First-principles data

formula	space group	method	result
SnGa₂Sb	No. 122	r2SCAN+rVV10	distance between the nearest gallium and antimony atoms 2.65 Å; distance between the nearest gallium and tin atoms 2.65 Å
V₂LaGe₂	No. 139	DFT (r2SCAN)	density of electronic states at ε_F 0.60 per eV per atom
In₆Pd₄Ba	No. 121	DFT (r2SCAN)	Ba 5d projected DOS at the Fermi level (states/eV per Ba atom) 0.71; Pd 4d projected DOS at the Fermi level (states/eV per Pd atom) 0.21; In 5s projected DOS at the Fermi level (states/eV per In atom) 0.068; In 5p projected DOS at the Fermi level (states/eV per In atom) 0.64
IrMg₂Ba	No. 63	DFT (r2SCAN)	elastic shear modulus 22.7 GPa; Young's modulus E 57.4 GPa; negative ratio of transverse to axial strain 0.27; D_calc 6.02 g/cm³; bulk modulus 39.8 GPa; A_U 0.43
MgFeVP₄O₁₄	No. 1	r2SCAN+U	V_zz(Mg) -1.34 ×10²¹ V/m²; (V_xx − V_yy)/V_zz at the Mg site 0.93; unsigned quadrupole coupling constant (QCC) of Mg 6.44 MHz; highest Mg NQR frequency 1.72 MHz; V_zz(Fe) -6.45 ×10²¹ V/m²; (V_xx − V_yy)/V_zz at the Fe site 0.12
Mn₃SrGe₂	No. 194	DFT (r2SCAN)	interband ε_2 at 0.5 eV 27; interband ε_2 at 0.75 eV 16; interband ε_2 at 1 eV 15; interband ε_2 at 1.25 eV 16; interband ε_2 at 1.5 eV 14; interband ε_2 at 2 eV 11
C12H8BrClN2O4	P-1	r2SCAN+rVV10	enthalpy of formation -0.18 eV per atom
Zn₂AuPd	No. 123	DFT (r2SCAN)	Fermi-level DOS including spin-orbit effects 0.29 per eV per atom
Cu₂IrNi	No. 99	DFT (r2SCAN)	n(Ni 3d) per atom summed over filled states 8.8; E_F-referenced center of mass of the occupied Ni 3d partial DOS -2.16 eV; n(Ir 5d) per atom summed over filled states 8.0; E_F-referenced center of mass of the occupied Ir 5d partial DOS -3.46 eV; n(Cu 3d) per atom summed over filled states 9.8; E_F-referenced center of mass of the occupied Cu 3d partial DOS -2.87 eV
NpLa₃Rb₃O₈	No. 166	r2SCAN+U	magnitude of m_s(Np) with SOC 2.48 Bohr magnetons; net spin magnetic moment including spin–orbit interaction 2.86 μB per formula unit
In₂Ag₂TeS₃	No. 5	hybrid DFT (HSE06)	calculated band gap 1.32 eV
Zr₃PSe₃	No. 11	DFT (r2SCAN)	C_abs/V of a small sphere in water (400–700 nm) 19 μm²/μm³; C_abs/V of a small sphere in water (700–1350 nm) 7.8 μm²/μm³
GaInAg₂Sr	No. 44	DFT (r2SCAN)	spectral extent of optical hyperbolicity 0.00 eV; mean imaginary part of the interband dielectric function from 800 to 2500 nm 25
PaMn₂YO₈	No. 5	hybrid DFT (HSE06)	calculated band gap 2.87 eV
NpScLi₂Te₄	No. 10	r2SCAN+rVV10	opposite-spin valence band edge below the VBM 0.87 eV; energy of the other spin channel's band edge above the conduction band minimum 0.20 eV
RbAsCl6	F-43m	r2SCAN+rVV10	volume per atom 28.9 Å³ per atom